Calculated properties

Task: estimate the ωB97M-V//r²SCAN+rVV10 result for (diisopropylamino)silane adsorbed on amorphous SiO$_2$ with 4.1 OH/nm² (1.45 nm² cell) (remark: not checked against measurements; one patch of a glass that a learned potential made; the reference surface relaxed to a lower form; the slab has a lower form).
Answer: energy of molecular adsorption, with negative values meaning bound -1.09 eV